First-principles data

With rev-vdW-DF2, we obtain for Ti(HBr)NBr adsorbed on the N/Ti termination of TiN(100) a net Bader charge on the adsorbate of -0.49 e, a work function change on adsorption (one adsorbate per 1.07 nm²) of 0.58 eV and a highest harmonic wavenumber of the adsorbate of 1577 cm-1.
Calculations on CO adsorbed on Rh(211) already carrying 7.5 O adatoms per square nanometre (1.07 nm² cell) with rev-vdW-DF2 yield a net Bader charge on the adsorbate of -0.16 e, a work function change on adsorption of 0.28 eV and a highest harmonic wavenumber of the adsorbate of 1889 cm-1.
With rev-vdW-DF2, we obtain for atomic H adsorbed on Mo(110) precovered with 1.7 (CH3)3CN per nm² (1.75 nm² cell) a net Bader charge on the adsorbate of -0.47 e, a work function change on adsorption of 0.00 eV and a highest harmonic wavenumber of the adsorbate of 1095 cm-1.
With r2SCAN+rVV10, we obtain for HfF₄ on an a-Si₃N₄ slab with 4.3 NH₂ and 4.3 NH per nm² (coverage 0.86 per nm², intact) (remark: one small patch, and a learned potential made the glass; the surface is metastable, as it has a lower form) a net Bader charge on the adsorbate of -0.20 e and a vacuum level shift on adsorption of 1.43 eV.
Calculations on Mo/N-terminated β-Mo₂N(001) with adsorbed Mo(HI)NI₃ with rev-vdW-DF2 (remark: a bond is so stretched that an adsorbate may be little more than its pieces; close to its periodic image, so may depend on the cell's size; some starts fell apart, so it may be short-lived) yield a net Bader charge on the adsorbate of -1.00 e, a work function change on adsorption (one adsorbate per 1.08 nm²) of -0.52 eV and a highest harmonic wavenumber of the adsorbate of 2033 cm-1.
With rev-vdW-DF2, we obtain for B2 adsorbed on Ir(111) a net Bader charge on the adsorbate of 0.39 e, a work function change on adsorption (one adsorbate per 1.03 nm²) of -0.08 eV and a highest harmonic wavenumber of the adsorbate of 879 cm-1.
With r2SCAN+rVV10, we obtain for pyridine adsorbed on bare GaAs(110) (coverage 0.74 per nm², intact) a net Bader charge on the adsorbate of 0.07 e and a vacuum level shift on adsorption of -1.05 eV.
With r2SCAN+rVV10, we obtain for GaCl3 adsorbed on fluorinated monoclinic HfO2(-111), with 18.3 F per nm² (coverage 0.76 per nm², intact) (remark: the surface is metastable, as it has a lower form; a bond of the surface opens) a net Bader charge on the adsorbate of 0.06 e and a vacuum level shift on adsorption of 0.31 eV.
Calculations on AlCl₃ adsorbed on H-terminated Ge(111), with one H on each top Ge atom (coverage 0.80 per nm², intact) with r2SCAN+rVV10 yield a net Bader charge on the adsorbate of -0.03 e and a vacuum level shift on adsorption of 0.82 eV.
Calculations on Al(CH₃)I(ads) on Al₃Ti(110) with Al termination with rev-vdW-DF2 yield a net Bader charge on the adsorbate of -0.50 e, a work function change on adsorption (one adsorbate per 1.4 nm²) of 0.15 eV and a highest harmonic wavenumber of the adsorbate of 3007 cm-1.
Calculations on InMe3 adsorbed on Ru(0001), with a full layer of H in fcc hollows (coverage 0.99 per nm², intact) with r2SCAN+rVV10 yield a net Bader charge on the adsorbate of 0.01 e and a work function change on adsorption of -0.01 eV.
With r2SCAN+rVV10, we obtain for Hf(OtBu)4 adsorbed on bare Cu2O(111) (coverage 0.81 per nm², intact) a net Bader charge on the adsorbate of 0.00 e and a vacuum level shift on adsorption of -1.01 eV.